First-principles data

[LAK] TiTaCr4 (space group F-43m), neutral Cr vacancy, 24-atom cell: electronic density of states near the Fermi level (within about 0.4 eV) = 0.722 states/eV per atom
[r²SCAN] Ru3CuAl6 (space group C2), Fe substituting for Cu, 1 in 4: electronic density of states near the Fermi level (within about 0.4 eV) = 0.313 states/eV per atom
[OFR2] Ca2Rh (space group Fm-3m), Pt substituting for Rh, 1 in 16: electronic density of states near the Fermi level (within about 0.4 eV) = 0.613 states/eV per atom
[GGA-PBEsol] tetragonal NiPtSi4 (space group P4/mmm): electronic density of states near the Fermi level (within about 0.4 eV) = 0.307 states/eV per atom
[r2SCAN+D3(BJ)] Pt3Pd13 (space group Amm2), neutral Pt-on-Pd antisite (site 7 of 7), 32-atom cell: electronic density of states near the Fermi level (within about 0.4 eV) = 1.603 states/eV per atom
[GGA-PBEsol] PdCu6 (space group R-3m), Zn substituting for Cu (site 3 of 3), 1 in 24: electronic density of states near the Fermi level (within about 0.4 eV) = 0.304 states/eV per atom
[r²SCAN] trigonal In3N2P (space group P3m1), V_In[0] (site 6 of 6), 36-atom supercell: electronic density of states near the Fermi level (within about 0.4 eV) = 0.326 states/eV per atom
[r²SCAN] tetragonal S2Ta3 (space group I4/mmm): electronic density of states near the Fermi level (within about 0.4 eV) = 0.469 states/eV per atom
[WC] tetragonal Hf3Ir2Mn (space group P4/mmm), B_i[0], 24-atom supercell: electronic density of states near the Fermi level (within about 0.4 eV) = 0.559 states/eV per atom
[r2SCAN-L] monoclinic CaO6Sr2Ta (space group P21/c): electronic density of states near the Fermi level (within about 0.4 eV) = 1.016 states/eV per atom
[GGA-PBEsol] orthorhombic AuCaSi3Sr (space group Fmmm): electronic density of states near the Fermi level (within about 0.4 eV) = 0.239 states/eV per atom
[MS-PBEl] trigonal CNTi3Zn (space group P-3m1), Zn_Ti[0] (next to 3 N), 48-atom supercell: electronic density of states near the Fermi level (within about 0.4 eV) = 0.417 states/eV per atom
[LDA] MnGe2 (space group Fmmm): electronic density of states near the Fermi level (within about 0.4 eV) = 0.526 states/eV per atom, spin polarization around the Fermi energy = 50.05 %, highest spin moment of any atom = 1.073 μ_B, spin-orbit-induced magnetic anisotropy energy (positive for an easy axis) = 0.008 meV atom⁻¹, E_MCA/V (easy axis positive) = 0.100 MJ/m³, orbital magnetic moment μ_L of the most magnetic species = 0.008 μ_B
[rev-vdW-DF2] tetragonal AuPdSi2Sr (space group I-4m2), In_Si, substitution level 1/10: electronic density of states near the Fermi level (within about 0.4 eV) = 0.432 states/eV per atom
[HSE12s] cubic SbSr4Te3 (space group Pm-3m): electronic density of states near the Fermi level (within about 0.4 eV) = 0.506 states/eV per atom
[r²SCAN] trigonal LaMgRu (space group P31m), Ni_Ru (next to 3 La and 6 Mg), substitution level 1/9: electronic density of states near the Fermi level (within about 0.4 eV) = 0.533 states/eV per atom
[vdW-DF-cx] rhombohedral Ag3AuBa8 (space group R-3m): electronic density of states near the Fermi level (within about 0.4 eV) = 1.060 states/eV per atom
[GAM] ZnWF6 (space group R-3): electronic density of states near the Fermi level (within about 0.4 eV) = 1.037 states/eV per atom
[WC] orthorhombic Au3Y (space group Pmmn): electronic density of states near the Fermi level (within about 0.4 eV) = 0.360 states/eV per atom
[LDA] hexagonal C2SV4Zn (space group P-6m2), Zn_C[0], 32-atom supercell: electronic density of states near the Fermi level (within about 0.4 eV) = 0.644 states/eV per atom
[TM] FeB-type GeZr, Sb_Ge, substitution level 1/16: electronic density of states near the Fermi level (within about 0.4 eV) = 0.339 states/eV per atom
[r²SCAN] orthorhombic AuCu2La4Ru (space group Pmm2): electronic density of states near the Fermi level (within about 0.4 eV) = 0.761 states/eV per atom, VRH shear modulus G = 16.75 GPa, Young's modulus E in the Hill approximation = 45.93 GPa, La4RuCu3–La4RuAu3 mixing energy (Pmm2 endmembers as reference) = 5.094 meV atom⁻¹, Poisson's ratio (Hill) = 0.371, speed of sound (longitudinal, polycrystalline) = 3.204 km s⁻¹
[r²SCAN] TiAl3-type Ga3Hf, In_Ga (site 2 of 2), substitution level 1/27: electronic density of states near the Fermi level (within about 0.4 eV) = 0.254 states/eV per atom
[r²SCAN] YPd5Ga (space group P4/mmm), Sn substituting for Ga, 1 in 4: electronic density of states near the Fermi level (within about 0.4 eV) = 0.307 states/eV per atom